DFT results

r²SCAN gives GaN (P63mc) with F on 6.25% of the N sites (2.7×10²¹ cm⁻³) (periodic array of neutral dopants, at the undoped r2SCAN lattice, third-lowest competing form, site symmetry 3m) (remark: not checked against measurements) an energy relative to the preferred form with site symmetry m of 0.50 eV, a mean radius R1 of the first coordination shell of F of 2.155 Å, a smallest first-neighbour distance around fluorine of 1.836 Å, a largest distance from F to a nearest neighbor of 2.261 Å and a F offset from the regular lattice position of 0.65 Å.